First-principles data

AM05 gives a palladium-for-zinc substitution in ZnO (zinc monoxide) (space group F-43m) (sublattice concentration 1/16) (remark: doubtful: the cell's symmetry or starting geometry may have kept it from a lower structure) a calculated energy gap between occupied and unoccupied states of 0.000 eV. HSE06 gives a gallium-for-tin substitution in Pb₂Sn₂Se₃Te (space group Pmmm) (sublattice concentration 1/8) a calculated energy gap between occupied and unoccupied states of 0.000 eV. HSE06 gives Cl substituting for S (4-fold site) in LaScNiS3 (space group P21/m) (1 in 12) a calculated energy gap between occupied and unoccupied states of 0.000 eV. HSE06 predicts that a lutetium-for-titanium substitution in rhombohedral barium metatitanate (space group R3m) (sublattice concentration 1/7) has a calculated energy gap between occupied and unoccupied states of 0.000 eV. vdW-DF2 gives a bismuth-for-sulfur substitution (4-fold site) in AgAlS₂ (silver thioaluminate) (space group P3m1) (5.56% Bi-doped) (remark: doubtful: the moment doesn't fit the electron count, so bands are partly filled on this k-mesh) a calculated energy gap between occupied and unoccupied states of 0.000 eV. SCAN+rVV10 gives the neutral selenium vacancy (site 1 of 4) in CdZn₄Se₄Te (space group Cm) (supercell of 30 atoms) a calculated energy gap between occupied and unoccupied states of 0.020 eV. r2SCAN predicts that Sb substituting for Te in Bi2O2Te (space group I4/mmm) (1 in 5) has a calculated energy gap between occupied and unoccupied states of 0.000 eV. PBEsol gives a tellurium-for-iodine substitution in SrFeO₆I (space group P312) (sublattice concentration 1/6) (remark: not the ground state) a calculated energy gap between occupied and unoccupied states of 0.000 eV. r2SCAN predicts that a neutral Ga vacancy (site 1 of 4) in Ga4Al2P5As (space group P3m1) (36-atom cell) has a calculated energy gap between occupied and unoccupied states of 0.000 eV. PBEsol predicts that Ag₂GeSTe₂ (space group Cm) has a calculated energy gap between occupied and unoccupied states of 0.000 eV. HSE06 gives ZrPdAs (space group P63/mmc) a calculated energy gap between occupied and unoccupied states of 0.000 eV. PBEsol gives In₅P₂AsSb₂ (space group I-4m2) a calculated energy gap between occupied and unoccupied states of 0.000 eV. HSE06 gives a bismuth-for-tungsten substitution (next to 6 Se) in W₃MoSe₃Te₅ (space group P3m1) (sublattice concentration 1/9) a calculated energy gap between occupied and unoccupied states of 0.000 eV. r2SCAN gives a bromine-for-sulfur substitution (site 2 of 6) in a sheet of W₄MoS₆Te₄ (sublattice concentration 1/18) a calculated energy gap between occupied and unoccupied states of 0.000 eV. vdW-DF2 predicts that In₄Al₂As₅Sb (space group P3m1) has a calculated energy gap between occupied and unoccupied states of 0.000 eV. HSE06 predicts that a fluorine-for-oxygen substitution (site 1 of 5) in CoC₁₄N₂H₁₈O₅ (space group Pm) (sublattice concentration 1/5) has a calculated energy gap between occupied and unoccupied states of 1.456 eV, a net μ_spin per cell of 2 μB and a largest on-site spin moment of 2.612 μB.